{"formula": "hexagonal BrGdI", "sg": "No. 186", "xc": "r2SCAN+rVV10 fit to orders, Monte Carlo", "Curie temperature from energy mapping [K]": 312}
{"formula": "tetragonal CrISe", "sg": "No. 109", "xc": "r2SCAN+rVV10 fit to orders, Monte Carlo", "Curie temperature from energy mapping [K]": 286}